{"compound": "fragmentation of gas-phase Ir(CO)3(NO)⁺ to NO⁺ and neutral Ir(CO)3", "method": "ωB97M-V//ωB97X-D3(BJ)", "remark": "not checked against measurements; far from the other functionals", "dissociation energy at 0 K [eV]": 3.28}
{"compound": "BN", "space_group": "F-43m", "system": "P on B's site, neutral, 1e20 defects/cm³", "method": "PBEsol (partly with r2SCAN force constants) + T-matrix and Boltzmann transport", "remark": "the same calculation in r2SCAN missed its lab check; from a small supercell, whose images affect the defect strongly", "lattice thermal conductivity at 300 K (with only the defect's mass change) [W/(m K)]": 517, "lattice thermal conductivity at 300 K (with only the defect's force-constant change) [W/(m K)]": 426}